First-principles data

## shorted FeCAP made of (001)-oriented Pca21 Hf$_{0.5}$Zr$_{0.5}$O$_{2}$ and (111)-oriented, titanium-terminated TiN electrodes, 8 cation planes thick, ordered alloy, rock-salt TiN strained to fit the film, abrupt single-domain model, polarization counted from cubic fluorite, polarized from bottom to top, with one O moved from the film's outermost layer into the electrode at the top interface, one per 79 Å², neutral cell
r²SCAN+rVV10 results
remark: this method missed its lab check; an electrode reconstructed; the defect may be spread over several sites; the film became distorted at an interface
energy to move that O into the electrode: 0.32 eV

## shorted FeCAP made of (001)-oriented Pca21 Hf$_{0.5}$Zr$_{0.5}$O$_{2}$ and (111)-oriented, titanium-terminated TiC electrodes, 8 cation planes thick, ordered alloy, rock-salt TiC strained to fit the film, abrupt single-domain model, polarization counted from cubic fluorite, polarized from bottom to top, with one O moved from the film's outermost layer into the electrode at the bottom interface, one per 79 Å², neutral cell
spin-polarized r²SCAN+rVV10 on geometries relaxed without spin results
remark: the same calculation in r2SCAN+rVV10 missed its lab check; an electrode reconstructed; the defect may be spread over several sites; the film became distorted at an interface
energy to move that O into the electrode: 1.00 eV